PBEsol predicts that intermetallic BaPd2Sn2 (C2/m) has a volume per atom of 24 Å^3/atom.

HSE06 predicts that ordered Mg0.5Cd0.5S0.75Se0.25 (P3m1) has a calculated direct gap E_g,dir of 2.346 eV.

r²SCAN+D3(BJ) gives ordered In0.2Ga0.2Al0.6Sb (R3m) a calculated direct gap E_g,dir of 0.474 eV.

MACE-MPA-0 (machine-learned potential) gives Cu3AlS4 (copper aluminum sulfide) (I-42m) a formation enthalpy of -0.5 eV per atom.

optB86b-vdW+U predicts that GdO4Sb (P2/c) has a maximum local spin moment of 6.841 μ_B.

r2SCAN gives PbCaF4 (lead calcium fluoride) (P4/mmm) an orientationally averaged effective hole mass (harmonic average) of 2.364 m_e.

r²SCAN+SOC gives AsP2Ta2Zr (Amm2) a volume per atom of 17 Å^3/atom.

r2SCAN gives ordered AlP0.25As0.75 (P-4m2) (+1% (001) biaxial strain) an E_strained − E_unstrained of 1.694 meV atom⁻¹ and a ⟨σ_∥⟩ (tension positive) of 1.213 GPa.

r2SCAN gives ZnCd2Al2S6 (zinc cadmium aluminum sulfide) (P1) (in the unit cell of ZnCd2Al2Se6) (remark: without LO-TO splitting) a highest optical phonon frequency at Γ of 396 1/cm.

DD-RSH-CAM gives K2LiSb (potassium lithium antimonide) (F-43m) a calculated band gap E_g of 1.9 eV.

SevenNet-0 (machine-learned potential) gives intermetallic Ti2MoZn3 (P4/mmm) a lowest optical phonon frequency at Γ (imaginary shown as negative) of 63.91 1/cm.

PBEsol predicts that Zn4SSe3 (P3m1) (at 1.5 GPa) has a volume per atom of 21 Å^3/atom.

PBEsol gives S2Se3TeZn6 (P1) (under uniaxial strain of -1.5% in the [001] direction) (remark: without LO-TO splitting) a highest optical phonon frequency at Γ of 313 1/cm.

GFN1-xTB (tight binding) gives AlP (P42/mnm) a volume per atom of 23 Å^3/atom.

PBEsol gives ordered CsLiSe0.5Te0.5 (P4mm) a Debye temperature Θ_D from the average sound velocity of 169.0 K.

r²SCAN+rVV10 gives intermetallic Sc2MnOs2Sn (P-3m1) a DOS within ~0.2 eV of E_F of 0.262 states/eV per atom, a degree of spin polarisation around E_F of 13.12 % and a maximum local spin moment of 3.795 μ_B.